Calculated properties

r²SCAN gives Ca₃Rh₂Ge₃ (space group #63) a spin polarisation of the current, negative for the minority spin of 0.0 %, a lowest plasma frequency of any direction of 1.90 eV, a highest plasma frequency of any direction of 4.08 eV, a resistivity times mean free path of 25.2 10⁻¹⁶ Ω m², a resistivity times mean free path, along the best axis of 12.3 10⁻¹⁶ Ω m² and a resistivity times mean free path, along the worst axis of 54.6 10⁻¹⁶ Ω m².